First-principles data

Calculations on the band of the umbrella of CH3 bonded to Si (3 modes per cell) at the reacting site before the step O-SiMe3* + ZnEt2 → O-ZnEt* + SiMe3Et (earlier: SiMe3(NMe2) binds at O-H and loses NMe2 as HNMe2) on α-cristobalite SiO<sub>2</sub>(101) with a single-silanol density of 4.9 nm⁻² (in-plane cell area of 1.6 nm²) with PBEsol (remark: not checked against measurements) yield a surface-normal component of the infrared intensity per cell of 19 km/mol.

Calculations on the band of the Si-H stretch of SiH bonded to Ge and two Si (one mode per cell) at the reacting site after the step Ge2H6(g) → Ge2H5* + H* (at the two atoms of one dimer (bare Si and bare Ge)) on adsorbate-free Si(001)-(2x1) (in-plane cell area of 2.4 nm²) with rev-vdW-DF2 (remark: not checked against measurements; the product may have lower forms) yield a surface-normal component of the infrared intensity per cell of 12 km/mol.